Calculated properties

CaAlNi4 (space group F-43m, cubic) was studied in DFT-PBEsol, where its volume per atom equals 13.2 A^3/atom.
BaAg2SiSe4 (space group I-42m, tetragonal) was studied in DFT (r2SCAN), where its volume per atom equals 26.3 A^3/atom.
Within PET-OMAD-S (machine-learned potential), GaAgTe4 (space group P2/m, monoclinic) (1 GPa) is found to have a volume per atom of 25.8 A^3/atom.
Within HISS, Au3Sn6BiSb2 (space group C2/m, monoclinic) (-1.5% uniaxial deformation along [001]) is found to have a volume per atom of 25.6 A^3/atom.
ZnSiAs2 (space group R3m, rhombohedral) (4.5 GPa) was studied in PET-OMat-S (machine-learned potential), where its volume per atom equals 21.2 A^3/atom.
TaMn4Ru (space group F-43m, cubic) was studied in DFT (r2SCAN), where its volume per atom equals 12.1 A^3/atom.
Cd3Zn2S5 (space group R3m, rhombohedral) was studied in DFT-PBEsol, where its volume per atom equals 22.4 A^3/atom.
Within hybrid DFT (HSE06), Cr2Tl (space group I4/mmm, tetragonal) is found to have a volume per atom of 14.7 A^3/atom.